InGaZnO4 in a low-density amorphous state at 4.75 g/cm³, O atom (of a hydroxyl; neighbours Zn at 2.01 Å (which has 4 O), Ga at 2.15 Å (5 O), In at 2.30 Å (5 O); H at 0.993 Å; 0.99 Å from the defect) at interstitial H (charge +1; as a hydroxyl; nearest metals Zn at 2.5 Å, Ga at 2.6 Å, Zn at 2.6 Å, In at 2.6 Å and In at 2.8 Å), 1 eV broadening, energies calibrated against the measured ZnO peak | LAK with a full core hole on r²SCAN geometries (remark: not checked against measurements; a learned potential made the glass) | O K-edge XANES peak height (absolute cross section, peak 1 of 2) 1.12 Mb | absolute height of the 2nd of 2 peaks in the oxygen K-edge absorption spectrum 1.42 Mb
Ga-Zn-O in the amorphous phase (Ga:Zn at. ratio 1:1), O atom (neighbours Ga at 1.81 Å (which has 4 O), Ga at 1.85 Å (4 O), Zn at 1.98 Å (5 O)), no defects, quench #1, broadening = 1 eV, energy calibrated to expt. ZnO peak | r²SCAN with a full core hole (remark: not checked against measurements; a learned potential made the glass) | O K-edge XANES peak height (absolute cross section, peak 1 of 2) 1.04 Mb | absolute height of the 2nd of 2 peaks in the oxygen K-edge absorption spectrum 0.68 Mb
amorphous phase of In-Ga-Zn-O with 1:4:1 cation stoichiometry, mean spectrum of 8 random O atoms, no defects, quench #2, broadening = 1 eV, energy calibrated to expt. ZnO peak | LAK with a full core hole on r²SCAN geometries (remark: not checked against measurements; a learned potential made the glass) | σ_abs at the only O K-edge peak 1.08 Mb
In-Ga-O in the amorphous phase (In:Ga at. ratio 1:2), O atom (neighbours Ga at 1.85 Å (which has 4 O), Ga at 1.93 Å (5 O), Ga at 1.93 Å (5 O); 3.09 Å from the defect) at an O vacancy (charge 0; the missing O was bonded to 3 Ga; nearest metals Ga at 1.6 Å, Ga at 1.7 Å, Ga at 2.3 Å, Ga at 2.9 Å and Ga at 3.1 Å), 1 eV broadening, energies calibrated against the measured ZnO peak | LAK with a full core hole on r²SCAN geometries (remark: not checked against measurements; a learned potential made the glass) | O K-edge XANES peak height (absolute cross section, peak 1 of 3) 1.00 Mb | absolute height of the 2nd of 3 peaks in the oxygen K-edge absorption spectrum 0.58 Mb | O K-edge absorption cross section at the 3rd of 3 peaks 0.48 Mb